{"compound": "orthorhombic gallium orthoniobate(110) surface", "space_group": "#30", "system": "8.5 Å thin film", "method": "r2SCAN", "surface energy [J/m²]": 1.3}
{"compound": "xilingolite (Pb3Bi2S6)", "system": "Sn substituting for Bi (site 2 of 2), 25% Sn-doped", "method": "HSE06", "computed widest gap near the Fermi level [eV]": 0.348, "computed gap between filled and empty levels [eV]": 0.000}
{"compound": "La2Cu2O5", "space_group": "C2/m", "method": "SevenNet-0 (machine-learned potential)", "formation energy [eV per atom]": -2.2}
{"compound": "tetragonal dicobalt boride", "space_group": "#140", "system": "Au substituting for Co, 1/16 substitution", "method": "MACE-MPA-0 (machine-learned potential)", "substitution energy [eV]": 2.0}
{"compound": "tetragonal Ir3Pt(110) surface", "space_group": "#123", "system": "3.8 Å thin film", "method": "r2SCAN", "computed band gap [eV]": 0.0}
{"compound": "tetragonal bismuth oxytelluride", "space_group": "#139", "method": "LDA", "density of states within about 0.4 eV of the Fermi level [states/eV per atom]": 0.073}
{"compound": "tetragonal MgRh4Al3", "space_group": "#123", "system": "neutral He interstitial, 32-atom cell, chemical potentials of the pure elements", "method": "PET-OMAD-S (machine-learned potential)", "formation energy [eV]": 4.8}
{"compound": "orthorhombic SnGeTe2", "space_group": "#26", "method": "LDA", "computed band gap [eV]": 0.2}
{"compound": "trigonal BaVAsO6(11-20) surface", "space_group": "#149", "system": "7.5 Å thin film", "method": "HSE06", "surface energy [J/m²]": 0.4}
{"compound": "ZrRh6Ge4", "space_group": "P-6m2", "system": "neutral Zr-on-Ge antisite (9-fold site), 33-atom cell", "method": "r2SCAN", "density of states within about 0.4 eV of the Fermi level [states/eV per atom]": 0.451}
{"compound": "tetragonal silver tetraiodomercurate(II)", "space_group": "#121", "system": "Cd substituting for Hg, 1/8 substitution", "method": "SevenNet-0 (machine-learned potential)", "substitution energy [eV]": -0.9}
{"compound": "monoclinic Rh3Cu7", "space_group": "#12", "method": "PET-OMat-S (machine-learned potential)", "bulk modulus [GPa]": 170}
{"compound": "monoclinic In5Sn6", "space_group": "#12", "method": "PET-OMAD-S (machine-learned potential)", "remark": "doubtful: it relaxed to a cell whose proportions differ from the given one's by over 8%", "lowest optical phonon at the zone centre (negative if imaginary) [cm⁻¹]": 19.68}
{"compound": "orthorhombic CZSiS", "space_group": "#31", "system": "Fe substituting for Zn, 1/4 substitution", "method": "HSE06", "lattice constant a [Å]": 7.380, "lattice constant b [Å]": 6.468, "lattice constant c [Å]": 6.152, "mean distance from the doped site to its 4 nearest neighbours [Å]": 2.374, "change in volume per atom [%]": 0.169}
{"compound": "monoclinic In3N2P", "space_group": "#9", "system": "Ge substituting for P, 1/6 substitution", "method": "r2SCAN", "lattice constant a [Å]": 11.27, "lattice constant b [Å]": 6.537, "lattice constant c [Å]": 6.999, "mean distance from the doped site to its 4 nearest neighbours [Å]": 2.577, "change in volume per atom [%]": 0.643}
{"compound": "Cr2Se2ClI", "space_group": "Pmm2", "system": "sheet, 1 layer", "method": "rVV10", "remark": "doubtful", "ionization energy [eV]": 6.3}
{"compound": "monoclinic HfSnPt2Se8", "space_group": "#10", "system": "vanadium substituting for Hf, 1/4 substitution", "method": "HSE06+D3(BJ)", "remark": "doubtful", "net spin moment of the cell [μB]": 1}
{"compound": "CuV2F12", "space_group": "P-1", "method": "r2SCAN+D3(BJ)-ATM", "largest spin moment on one atom [μB]": 0.797}
{"compound": "rhombohedral MgSc2Pd4Sn", "space_group": "#166", "method": "HISS", "density of states within about 0.2 eV of the Fermi level [states/eV per atom]": 0.266}
{"compound": "Sr3InAlSi2", "space_group": "Imm2", "system": "(010) surface, 7.2 Å film", "method": "r2SCAN+SOC", "remark": "doubtful: it includes the strain energy of another functional's geometry", "surface energy [J/m²]": 0.9}
{"compound": "triclinic Cd4Hf3SnO12", "space_group": "#2", "method": "r2SCAN", "volume [Å³ per atom]": 12}
{"compound": "orthorhombic Ti2ZnO", "space_group": "#63", "method": "HSE06", "remark": "doubtful: it includes the strain energy of another functional's geometry", "formation energy [eV per atom]": -1.4}
{"compound": "trigonal Ta3WCo8", "space_group": "#156", "system": "Hf substituting for Ta (next to 12 Co, 1 Ta and 3 W), 1/9 substitution", "method": "HSE06", "density of states within about 0.4 eV of the Fermi level [states/eV per atom]": 0.678}
{"compound": "orthorhombic MgRuSi4", "space_group": "#69", "system": "neutral Mg vacancy defect, 24-atom cell, chemical potentials of the pure elements", "method": "LDA", "remark": "doubtful: it includes the strain energy of another functional's geometry", "formation energy [eV]": 1.4}